Calculated properties

Ga6ZnMg (space group No. 123), neutral magnesium vacancy, calculated in a cell of 32 atoms by PBEsol => mean outward NN displacement Δr around the defect -0.096 Å, maximum host-atom displacement 0.163 Å
Cr23C6 (space group No. 225), aluminum at the chromium position (4-fold site), 1 in every 23 substituted by PBEsol => mean density of states in a window of roughly ±0.4 eV centred on E_F 0.887 states/eV per atom
Zr3Ti3NiSb2 (space group P31m), Ag substituting for Ti, 1 in 9 by r2SCAN => mean density of states in a window of roughly ±0.4 eV centred on E_F 0.835 states/eV per atom
Mo6WNb (space group No. 123), bismuth at the tungsten position, 1 in every 4 substituted by r2SCAN (remark: doubtful: it includes the strain energy of another functional's geometry) => energy of substitution 2.38 eV